Calculated properties

Q: What does PBEsol on rescaled r2SCAN geometries give for cleavage through a sheet of Rh on Al sites in the (111) plane of Al (Fm-3m) (3.63 Rh per nm² or 1 per 4 primitive cells of the plane, neutral cell, cut between atomic planes 2.30 Å apart) (remark: the same calculation in r2SCAN missed its lab check)?
A: The change in the relaxed work of separation per Rh atom (its segregation energy from the crystal to the new surface, negative if it embrittles) is 0.19 eV and the relative change in the relaxed work of separation (from the pure crystal's) is 5.5 %.